Li4Sr4Bi3Sb [#107] (under uniaxial strain of +1.5% in the [100] direction, other dimensions fixed) was studied in GW (G0W0@r2SCAN), where its calculated band-gap energy equals 1.5 eV.
Within PET-OMat-S (machine-learned potential), Ni4Sn [#166] is found to have a polycrystalline shear modulus in the Voigt-Reuss-Hill approximation of 37.71 GPa, an E_Hill of 103.9 GPa, a c11 of 168.1 GPa, a c12 of 119.7 GPa, a c13 of 114.9 GPa and a c33 of 256.4 GPa.
Sr2GeF8 [#12] was studied in PET-MAD-S 1.6 (machine-learned potential) (remark: without LO-TO splitting), where its highest phonon wavenumber at q = 0 (without LO–TO splitting) equals 668 cm⁻¹.
AgBiS [#1] (at p = 2 GPa) was studied in DFT-PBEsol, where its unit-cell parameter a equals 4.303 angstrom, its b-axis length equals 5.615 angstrom, its c lattice constant equals 6.268 angstrom, its D_calc equals 8.091 g/cm3, its nearest-neighbor distance averaged over all atoms equals 2.532 angstrom and its shortest Ag–neighbor distance in the first coordination shell equals 2.412 angstrom.
Sr4CrFeO6 [#12] (+1.6% axial strain in the [001] direction) was studied in DFT (LDA), where its magnetization M equals 0.0 μB per atom.
RbAlAsH [#186] was studied in PET-OMAD-S (machine-learned potential), where its formation energy per atom equals -0.5 eV/atom.
Within HSEsol, Fe3Co4Ni3 [#156] is found to have a density of states within about 0.2 eV of the Fermi energy of 0.489 states/eV per atom, an electron spin polarization in an energy window around EF of -57.17 % and a maximum spin magnetic moment on a single atom of 3.060 Bohr magnetons.
Within WC, Pt2In [#139] (at p = 15 GPa) is found to have a calculated band-gap energy of 0.0 eV.